transition-state theory on ωB97M-V//r²SCAN+rVV10 predicts that bis(cyclopentadienyl)ruthenium adsorbed on a full inhibitor layer of butylphosphonic acid (bound by BuPO3H2 + OH* → PC4H10O3* + H2O; 3.4 per nm²) on amorphous SiO₂ with 4.1×10¹⁴ OH/cm² (1.45 nm² slab cell, gas phase at 10 Pa) (remark: not checked against measurements; one patch of a glass that a learned potential made; the slab has a lower form; with estimated vibrations) has a log10 of the equilibrium fractional coverage by the intact molecule, ignoring reactions (250 °C) of -4.4. r²SCAN + spin-orbit coupling + Boltzmann transport with a constant relaxation time gives lithium silver germanide (Li₂AgGe) (No. 166) (at the r2SCAN equilibrium geometry) (remark: the same calculation in r2SCAN missed its lab check on Hall coefficients for a constant mean free path; so anisotropic that a polycrystal's value can lie far from the mean) an ordinary weak-field Hall coefficient at 295 K (negative if electron-like) (field along a) of 0.533 ×10⁻¹⁰ m³/C, an ordinary weak-field Hall coefficient at 295 K (negative if electron-like) (field along c) of 4.33 ×10⁻¹⁰ m³/C and an ordinary weak-field Hall coefficient at 295 K (negative if electron-like) (averaged over directions) of 1.80 ×10⁻¹⁰ m³/C.